DFT results

r2SCAN gives Ga substituting for B at an intrinsic stacking fault (ISF) on (111) in BN (boron nitride) [F-43m, #216] (charge state 0) a Bader charge of Ga (on the site nearest the fault plane) of 1.74 e, a distance from Ga to its nearest atom (on the site nearest the fault plane) of 1.796 Å, a Bader charge of Ga (far from the fault) of 1.72 e, a distance from Ga to its nearest atom (far from the fault) of 1.787 Å and a relaxation volume (far from the fault) of 9.7 Å³.
transition-state theory on ωB97M-V//PBE0-D3(BJ) with Lindemann falloff gives the gas-phase reaction SiCl2I2 → SiCl2 + I2 (remark: this method missed its lab check on main-group rates; the program warned about an electronic state) a log10 of the rate constant in s⁻¹ (300 °C, in 100 Pa of N2) of -15.3.
r2SCAN on HSE06 geometries gives Ti on Si's site in β-Si3N4 [P63/m] (charge -1, spin 1/2, about Cs symmetry, nucleus: Si with 4 N at 1.68 to 1.76 Å, 3.0 Å from the atom with the most spin, mean of 2 alike) (remark: the isotropic part lacks core polarization) an isotropic ²⁹Si hyperfine coupling a of -20.3 MHz and an axial ²⁹Si hyperfine coupling b (A∥ = a + 2b) of 0.62 MHz.
HSE06 gives cobalt incorporated on the silicon sublattice ($\mathrm{Co_{Si}}$) in zinc-blende SiGe (ordered-alloy cell, N↑ − N↓ equivalent to 2 μB with defect charge -1 and 3 μB with defect charge -2) (remark: other motions may carry the capture; such barriers missed their lab check, and real ones can be far lower) a Marcus capture barrier (hole capture at charge -2) of 0.75 eV.
harmonic transition-state theory on rev-vdW-DF2 predicts that C$_{2}$H$_{2}$(ads) → 2 CH(ads) on CoSi$_{2}$(111) with Si termination (remark: this method missed its lab check on barriers; the saddle has no imaginary mode on a rigid slab) has a log10 of the forward rate constant in s⁻¹ (200 °C) of -8.0, a log10 of the forward rate constant in s⁻¹ (300 °C) of -4.2, a log10 of the forward rate constant in s⁻¹ (400 °C) of -1.6, a log10 of the backward rate constant in s⁻¹ (300 °C, per site at unit coverages) of 11.0 and a log10 of the reaction probability per collision from the gas (300 °C) of -0.5.
HSE06 predicts that an O vacancy with added N near the interface of amorphous Al2O3 on amorphous In3GaZn2O8 (0.6 Å into the amorphous In3GaZn2O8 from interface 2) (remark: one site in one model; this method missed its lab check) has an isotropic N-14 hyperfine coupling of the atom with the most spin (charge state +2) of 36.2 MHz.
LAK on r2SCAN geometries predicts that an O atom (neighbours Zn at 1.87 Å (which has 3 O), Zn at 1.88 Å (4 O), Zn at 1.98 Å (4 O); 2.46 Å from the defect) at interstitial H (charge 0; as a hydroxyl; nearest metals Ga at 2.4 Å, Zn at 2.5 Å, Ga at 2.6 Å, Zn at 2.7 Å and Zn at 2.8 Å) in a-GaZnO (Ga:Zn = 1:2) (remark: a learned potential made the glass; this form is never the stable one in HSE06) has a net s spin on the atom (in its PAW sphere) of 0.008 electrons and a net p spin on the atom (in its PAW sphere) of 0.062 electrons.
ωB97X-D3(BJ) gives gaseous SnCl3 (name: tin trichloride) a harmonic wavenumber (mode 1 of 6 in ascending order) of 100 cm-1, a harmonic wavenumber (mode 2 of 6 in ascending order) of 101 cm-1, a harmonic wavenumber (mode 3 of 6 in ascending order) of 125 cm-1, a harmonic wavenumber (mode 4 of 6 in ascending order) of 366 cm-1, a harmonic wavenumber (mode 5 of 6 in ascending order) of 386 cm-1 and a harmonic wavenumber (mode 6 of 6 in ascending order) of 386 cm-1.